Simulation summary

At the PBE+D3(BJ) level, Pb substituting for In (site 2 of 3) in In3GaTe4 (space group P3m1) (1 in 12) shows a unit-cell edge length a of 4.259 Å, a cell length c of 17.53 Å, an average bond length at the dopant site (4 nearest neighbors) of 2.990 Å and a relative change in volume per atom of 0.566 %.

At the WC level, Cd3HgSe4 (space group P-43m) shows a K0 of 54 GPa.

According to PET-OMAD-S (machine-learned potential), β-tungsten diphosphide has a formation enthalpy of -0.46 eV per atom.

According to DFT-PBEsol, the (0001) surface of EuCd2As2 (space group P-3m1) (14.2 Å film) has a maximum atom-resolved spin moment of 6.769 μ_B.

According to DFT-r2SCAN, the (110) surface of chalcopyrite AgInSe2 (space group I-42d) (6.6 Å film) has a valence band maximum below the vacuum level of 5.91 eV.

According to DFT (LDA), a Cl_Se center in AgTlSe (space group #62) (1 in 8) (remark: doubtful: it includes the strain energy of another functional's geometry) has an energy of substitution of -0.39 eV.

At the DFT-PBE level, the (0 0 1) face of anti-rutile dititanium nitride (4.6 Å film) shows a theoretical band-gap energy of 0.00 eV.

At the DFT (LDA) level, a V_Zn× center (site 2 of 3) in MgZnO2 (space group #156) (36-atom cell) (remark: doubtful: the moment doesn't fit the electron count, so bands are partly filled on this k-mesh) shows a theoretical largest Eg near the Fermi energy of 1.754 eV and a theoretical occupied-unoccupied gap of 0.000 eV. In experiments on Mg0.5Zn0.5O (alloy), the band gap is 4.5 eV (film, metastable solid solution).

According to r2SCAN+SOC, ScAuGe (space group #186) has a density of states within about 0.2 eV of the Fermi energy of 0.282 states/eV per atom.

According to PET-OMAD-S (machine-learned potential), Hg3In (space group #59) has a softest optical mode frequency at q = 0 (negative if unstable) of 13.89 cm-1.

According to rev-vdW-DF2, a sheet of MoSSe has a valence band maximum below the vacuum level of 5.84 eV.

According to DFT (LDA), the (0 1 0) face of ZrTiSi2 (space group #26) (15.4 Å film) (remark: doubtful: it includes the strain energy of another functional's geometry) has a surface energy γ of 2.76 J/m².